DFT results

magnesium- and tungsten-codoped wurtzite AlN, with 12.5% and 4.17% of cation sites occupied, respectively, stress-free, one quasi-random Al40Mg6W2N48 cell by HSE06 (remark: not checked against measurements) => cell length a 3.159 Å, unit-cell edge c 4.992 Å
O-site F dopant in amorphous InGaZnO (In/Ga/Zn = 3/1/2), at an O site originally bonded to Zn at 1.94 Å, Ga at 1.95 Å, Zn at 2.06 Å, In at 2.24 Å by DD-PBE0 (remark: a learned potential made the glass; not checked against measurements; one site in one model; may include the glass's own relaxation; includes a lasting rearrangement of the glass) => charge-state transition level (+/-) under the CBM -1.12 eV
diamond cubic Si [Fd-3m], Ir on Si's site, in the growth that favours it most, with chemical potentials relative to the elements of -1.78 eV for Ir and 0 eV for Si by r2SCAN with HSE06 band edges (remark: not checked against measurements) => formation energy E_f of the defect with charge +1 for a Fermi level at the top of the valence band 1.68 eV, formation energy E_f of the defect with charge 0 for a Fermi level at the top of the valence band 2.30 eV, defect formation enthalpy with the Fermi energy at midgap 2.25 eV
the gas-phase oxidative addition Ru(cymene) + H2 → RuH2(cymene), cymene: p-cymene by PBE0-D3(BJ)//ωB97X-D3(BJ) (ωB97X-V for some structures) (remark: the same calculation in ωB97M-V missed its lab check on activation energies; DFT didn't confirm the whole path) => ΔHTS (T = 298 K, triplet, step 2/2, rel. to separated reactants) -73.3 kJ/mol
O dangling bond (backed by one Si) near the interface of SiO2 on Si(110), 5.8 Å into the amorphous SiO2 from interface 1, Fermi level at the VBM of Si, against H2 molecules by r2SCAN (remark: one site in one model; not checked against measurements) => formation energy relative to the H-passivated site (q = -1) 2.42 eV
dissociation of adsorbed CH3NH into adsorbed CH2NH and H on the Al/Co-terminated CoAl(110) surface by optB88-vdW//rev-vdW-DF2 (remark: not checked against measurements) => ΔrE for separately adsorbed species -0.45 eV
amorphous InGaZnO4 (a-InGaZnO4), O vacancy holding one H (charge 0; as H on metal; the missing O was bonded to 2 Ga and 1 Zn; nearest metals Zn at 1.8 Å, Ga at 1.9 Å, Ga at 1.9 Å, Zn at 3.2 Å and In at 3.3 Å) by HSE06 on r2SCAN geometries (remark: not checked against measurements; a learned potential made the glass; it may ionize in a larger cell; this form is never the stable one in HSE06) => second-moment width √M2 of the full In, Ga and H ESR hyperfine envelope 133.5 mT, residual In, Ga and H hyperfine-induced ESR width without the dominant nucleus (SD of the full spectrum about its centre) 24.0 mT, effective fraction of the ~170-atom cell over which the spin is delocalised (participation ratio) 0.024
pair of neutral Fe and Ge atoms in vacuum, lowest electronic state found, relative to the separate atoms by scalar-relativistic Hartree-Fock (remark: not checked against measurements) => interaction energy ΔE_int at 2 Å 0.787 eV